Simulation summary

Task: estimate the vdW-DF-C09 result for the (110) face of intermetallic Mn2PdNi [No. 123] (d_slab = 4.1 Å).
Answer: calculated Eg 0.00 eV

Task: estimate the DFT (LDA) result for the (010) face of loellingite iron diarsenide (d_slab = 8.8 Å) (remark: doubtful).
Answer: calculated Eg 0.00 eV
Experiment gives bulk FeAs2 (marcasite/loellingite type, Pnnm) a band gap of 0.2 eV (300 to 550 K, thermal gap, from slope Eg/2kT, resistivity vs temperature).

Q: What does DFT-PBE give for the (001) face of scheelite lutetium orthovanadate (d_slab = 8.2 Å)?
A: The calculated Eg is 2.55 eV.
Experimentally, bulk LuVO4 (I41/amd) has a band gap of 3.8 eV (single crystal).

Task: estimate the HSE06@PBE result for a film, in (11-20) orientation, of gallium aluminum phosphide (GaAlP2) (slab thickness ca. 8 Å, Miller indices {110} referred to the underlying cubic lattice).
Answer: calculated Eg 2.01 eV